Computed values

bare Mo(110) versus amorphous SiO2 with 4.1 OH per nm², initial uptake of MoO2Cl2 after the inhibitor hexamethyldisilazane (100 Pa; a full layer wherever it stays), precursor at 10 Pa by transition-state theory on r²SCAN+rVV10 (no better than guessing on published processes) (remark: this method missed its lab check on sticking probabilities; first steps on ideal surfaces, not a film's selectivity; one patch of a glass that a learned potential made; the reference surface relaxed to a lower form; the slab has a lower form; this approach missed its lab check on selectivity) -> log10 of the relative uptake rate on Mo(110) versus SiO2 at 250 °C 12.0